First-principles data

| formula | symmetry | case | theory | remark | result |
|---|---|---|---|---|---|
| low-density a-InGaZnO4 (ρ = 5.24 g/cm³) | - | In atom (neighbours O at 2.08, 2.14, 2.26 and 2.31 Å; nearest metal Zn at 3.21 Å; 1.8 Å from the defect) with the most spin in its sphere at an O vacancy (charge +1; the missing O was bonded to 1 In, 1 Ga and 1 Zn; nearest metals In at 1.8 Å, Zn at 2.1 Å, Ga at 2.8 Å, In at 3.0 Å and Ga at 3.3 Å) | LAK on r²SCAN geometries | not checked against measurements; a learned potential made the glass; the isotropic part lacks core polarization; this form is never the stable one in HSE06 | isotropic ¹¹⁵In hyperfine coupling 4872 MHz; principal ¹¹⁵In hyperfine value (smallest in size) 4778 MHz; principal ¹¹⁵In hyperfine value (middle in size) 4779 MHz; principal ¹¹⁵In hyperfine value (largest in size) 5058 MHz |
| ferroelectric LiTaO3 | R3c | Si-on-Ta substitution (Si_{Ta}) | r²SCAN | - | distance from the Si atom to its nearest neighbour, O (charge +3) 1.60 Å; displacement of the Si atom from the lattice site (charge +3) 0.91 Å |